HSEsol gives ordered TiSe<sub>2.5</sub>S<sub>0.5</sub> (space group No. 6) a computed E<sub>g</sub>^dir of 0.752 eV.